At the r2SCAN+rVV10 level, the (103) surface plane of Ba2TeF2 in I4/mmm (outermost layer F, subsurface Ba, from the bulk band edges) shows an electron affinity of 1.2 eV.
At the DFT-HSE06 level, the (100) surface of Lu2CdS4 in Fd-3m (ending in half a plane of Cd over 2 S, from the bulk band edges) shows an electron affinity of 4.3 eV.
According to r2SCAN+U, the (110) surface plane of Ni2TiO4 in Fd-3m (outermost layer a half layer of NiO2, subsurface NiTiO2, from the bulk band edges) has an electron affinity of 3.0 eV.
At the DFT-r2SCAN level, the (010) surface of NaLiCO3 in P1 (ending in Na over O, from the bulk band edges) shows an electron affinity of -0.4 eV.
At the DFT-r2SCAN level, the (102) surface plane of SmCuS2 in P2_1/c (outermost layer Cu, subsurface Sm, from the bulk band edges) (remark: 4f levels left out) shows an electron affinity of 3.3 eV.
At the DFT-HSE06 level, the (0001) surface of RbYO2 in R-3m (ending in half a plane of Rb over O, from the bulk band edges) (remark: The ionisation energy lies outside the usual range, so it may be wrong) shows an electron affinity of -3.0 eV.
At the DFT-r2SCAN level, the (10-17) surface plane of Ba6SnNb4O18 in R-3m (outermost layer BaO, subsurface O, BaO, BaO and Ba, from the bulk band edges) shows an electron affinity of 0.8 eV.
At the r2SCAN+U level, the (021) surface plane of Ba3MnSb2O9 in C2/c (outermost layer BaO, subsurface a half layer of Mn and Ba2O6, from the bulk band edges) shows an electron affinity of 1.1 eV.
At the DFT-r2SCAN level, the (11-26) surface of BaCa6O(PO4)4 in R-3m (ending in half a plane of O over Ca, O, half a plane of O and O, from the bulk band edges) shows an electron affinity of 1.2 eV.
At the r2SCAN+rVV10 level, the (10-11) surface plane of ordered Ba0.5Sr0.5Te0.5Se0.5 in R3m (outermost layer a half layer of Ba, subsurface Se, from the bulk band edges) shows an electron affinity of 1.5 eV.
According to DFT-HSE06, the (001) surface of Ba2TiS4 in Pnma (ending in Ba over 2 S, from the bulk band edges) has an electron affinity of 2.2 eV.
At the r2SCAN+U level, the (010) surface of Magnéli phase Ti6O11 in P-1 (ending in O over TiO, from the bulk band edges) shows an electron affinity of 3.6 eV.
At the DFT-r2SCAN level, the (010) surface plane of AgNi(SO4)2 in P-1 (outermost layer O (out of SO), subsurface S (out of SO) and O, from the bulk band edges) shows an electron affinity of 8.5 eV.
At the DFT-r2SCAN level, the (001) surface plane of RbAlF4 in P4/mbm (outermost layer a half layer of Rb, subsurface F, from the bulk band edges) shows an electron affinity of -1.9 eV.
At the DFT-HSE06 level, the (101) surface plane of BaAgSF in P4/nmm (outermost layer Ba, subsurface AgF, from the bulk band edges) shows an electron affinity of 0.9 eV.
According to DFT-r2SCAN, the (001) surface of KNaEuNbO5 in P4/nmm (ending in half a plane of K over O, from the bulk band edges) has an electron affinity of 3.2 eV.